Simulation summary

Bi2PbZrO6 (space group Pmm2) by PBE0 → calculated electronic band gap 2.6 eV
K2TaSbO6 (space group P4/mmm), +2% uniaxial strain along [110] by r2SCAN → strain energy 4.448 meV/atom, uniaxial stress (tension positive) 5.881 GPa
FeNiB (space group Fmmm), -3% biaxial strain parallel to (010), zero out-of-plane strain by optB88-vdW → calculated electronic band gap 0.0 eV
GeSn4C (space group P3m1) by PET-OMAD-S (machine-learned potential) → bulk modulus B 54 GPa
GeSiO4 (space group P321) by PBE (remark: doubtful) → harmonic mean of the directional hole effective masses 2.200 m0
tetragonal WO3 (space group P4/ncc) by PBEsol (remark: doubtful) → calculated electronic band gap 0.9 eV; vs expt.: WO3 (P21/c): band gap 2.7 eV
HfZrN2O (space group Cm), +1.5% biaxial strain in the (010) plane by r2SCAN → harmonic mean of the directional hole effective masses 0.990 m0, strain energy 7.722 meV/atom, ⟨σ∥⟩ (tension positive) 6.880 GPa
LiPd3 (space group Pm-3m) by LDA (VWN) → D(E) averaged from about 0.2 eV below to about 0.2 eV above EF 0.899 states/eV per atom, ⟨vF⟩ 3.277 10⁵ m/s